| Crystal | Space group | Case | Method | Magnetization M [μB per atom] |
|---|---|---|---|---|
| chromium palladium arsenide (CrPdAs) | #62 | (010) slab, 3.8 Å thick | r2SCAN | 1.25 |